- diamond cubic silicon in #227, vanadium at an interstitial site, defect charge +1, total spin 2, point group approx. D2d: HSE06 (remark: the ground state is unsure) combined contribution of all silicon atoms to the net spin magnetisation 1.21 electrons, combined contribution of all vanadium atoms to the net spin magnetisation 2.79 electrons